| crystal | system | method | remark | ¹⁷O C_Q [MHz] |
|---|---|---|---|---|
| low-density amorphous structure of InGaZnO4 at 4.75 grams per cubic centimetre | O atom (bonded to 1 In, 2 Ga and 1 Zn; 3.30 Å from the defect) at interstitial H (charge -1; as a hydroxyl; nearest metals Ga at 2.4 Å, Zn at 2.5 Å, In at 2.5 Å, Zn at 3.0 Å and In at 3.0 Å) | LAK on r2SCAN geometries | such values missed their lab check; a learned potential made the glass; it may ionize in a larger cell; metals trap two of the electrons, and in HSE06 such forms are almost never as stable as charge +1 | -3.33 |